First-principles data

Al<sub>2</sub>IrCrO<sub>8</sub> (space group Cmmm, no. 65), on the lattice of Sc2IrCrO8 | r²SCAN | mean distance to the nearest neighbour: 1.979 Å | mean distance from the Al site to its 6 nearest neighbours: 2.024 Å